Fm-3m Pd(111) on C2/c GdNbO4(010) was studied in r²SCAN+rVV10 with HSE06 band edges (remark: this method failed a lab check: a barrier's change between two metals on one substrate; 4f levels left out), where its electron barrier equals 1.46 eV and its hole barrier equals 3.72 eV.

the nickel(100)–gallium(II) sulfide monolayer interface was studied in r²SCAN+rVV10 with HSE06 band edges (remark: this method failed a lab check: a barrier's change between two contacts, against spectra), where its electron barrier equals 0.857 eV and its hole barrier equals 2.42 eV.

Within r²SCAN+rVV10 with HSE06 band edges, a dysprosium dihydride (111) [Fm-3m] contact on potassium telluride (111) [Fm-3m] (remark: this method failed a lab check: a barrier's change between two metals on one substrate; 4f levels left out) is found to have an electron barrier of 0.228 eV and a hole barrier of 2.55 eV.

Pm-3m ScPt3(100) on I-42d CaGeN2(001) was studied in r²SCAN+rVV10 with HSE06 band edges (remark: this method failed a lab check: a barrier's change between two metals on one substrate), where its electron barrier equals 2.15 eV and its hole barrier equals 1.86 eV.

Within r²SCAN+rVV10 with HSE06 band edges, a molybdenum disilicide (001) [I4/mmm] contact on calcium sulfate (010) [Cmcm] (remark: this method failed a lab check: a barrier's change between two metals on one substrate) is found to have an electron barrier of 3.19 eV and a hole barrier of 5.02 eV.

a tungsten disilicide (001) [I4/mmm] contact on gallium(II) sulfide (0001) [P6₃/mmc] was studied in r²SCAN+rVV10 with HSE06 band edges (remark: this method failed a lab check: a barrier's change between two metals on one substrate), where its electron barrier equals 0.734 eV and its hole barrier equals 1.54 eV.

Within r²SCAN with HSE06 band edges, lanthanum on aluminum antimonide (110) (remark: this method failed a lab check: a barrier's change between two contacts on one III–V crystal; this method failed a lab check: a barrier's change between two nitrides or other such compounds on Si or Ge) is found to have an electron barrier of 0.589 eV and a hole barrier of 0.982 eV.

a niobium(110) [Im-3m] contact on copper gallium sulfide (103) [I-42d], lattice match 4 was studied in r²SCAN+rVV10 with HSE06 band edges (remark: this method failed a lab check: a barrier's change between two metals on one substrate), where its electron barrier equals 1.21 eV and its hole barrier equals 0.975 eV.

an iron(111) [Im-3m] contact on Ag₂BaSnS₄(010) [I222] was studied in r²SCAN+rVV10 with HSE06 band edges (remark: this method failed a lab check: a barrier's change between two metals on one substrate), where its electron barrier equals 0.639 eV and its hole barrier equals 0.682 eV.

Within r²SCAN+rVV10 with HSE06 band edges, P63/mmc Co(0001) on P-3m1 CaO2H2(0001) (remark: this method failed a lab check: a barrier's change between two metals on one substrate) is found to have an electron barrier of 4.34 eV and a hole barrier of 1.80 eV.

Within r²SCAN+rVV10 with HSE06 band edges, a tantalum carbide (100) [Fm-3m] contact on Bi₂Al₄O₉(010) [Pbam] (remark: this method failed a lab check: a barrier's change between two metals on one substrate) is found to have an electron barrier of 0.770 eV and a hole barrier of 3.09 eV.

Fm-3m Pt(111) on R-3m SmSI(0001) was studied in r²SCAN+rVV10 with HSE06 band edges (remark: this method failed a lab check: a barrier's change between two metals on one substrate; 4f levels left out), where its electron barrier equals 1.12 eV and its hole barrier equals 2.06 eV.